| Formula | Symmetry | Functional | Result |
|---|---|---|---|
| AlSrAs | Pnma | r²SCAN+rVV10 | shear modulus 34.8 GPa; Young's modulus 85.4 GPa; Poisson ratio 0.23; density 4.04 g/cm³; hydrostatic bulk modulus 51.9 GPa; universal anisotropy index 0.08 |
| Ga4Zn4Sc3 | Immm | DFT-r2SCAN | reflectance (450 nm) 52 %; reflectance (550 nm) 51 %; reflectance (633 nm) 54 %; reflectance (650 nm) 54 % |